Within HSE06 + one-dimensional multiphonon theory, the Va$_{Ge}$-S$_{Ge}$ complex in diamond-cubic Ge (Fd$\bar{3}$m) (net spin 1 μB at charge -1 and 0 μB at charge -2) (remark: less sure for a partly filled level; depends on the cell's size; from an extrapolated curve; other routes probably dominate; such values missed their lab check badly, and real capture can be far faster) is found to have a direct multiphonon capture cross-section at 450 K (hole capture at charge -2) of 8.2e-21 cm², a direct multiphonon capture coefficient at 300 K (hole capture at charge -2) of 7.6e-16 cm³/s and an activation energy of the capture cross-section near 300 K (hole capture at charge -2) of 0.35 eV.
Within HSE06 + one-dimensional multiphonon theory, the point defect Ru$_{i}$ in 4H-SiC (net spin 1 μB at charge +1 and 0 μB at charge 0, in a metastable form at charge 0) (remark: one charge is never the lowest (negative U); a lower electronic state was found; the carrier changes its orbital on the way; from an extrapolated curve; such values missed their lab check badly, and real capture can be far faster) is found to have a direct multiphonon capture cross-section at 450 K (electron capture at charge +1) of 2.8e-14 cm².